DFT results

formula  case  theory  remark  isotropic ¹³C hyperfine coupling a [MHz]  axial ¹³C hyperfine coupling b (A∥ = a + 2b) [MHz]  net spin on the atom (in its Voronoi cell) [electrons]
4H-SiC  Mg$_{Si}$-Be$_{Si}$, 4H polytype, charge -1, spin 1/2, on the hexagonal site of Si and the hexagonal site of Si, about C1 symmetry, nucleus: C with 3 Si at 1.85 to 1.87 Å and 1 Mg at 2.17 Å, with the most spin  DD-PBE0 on HSE06 geometries  may be spin-contaminated  37.5  45.6  0.475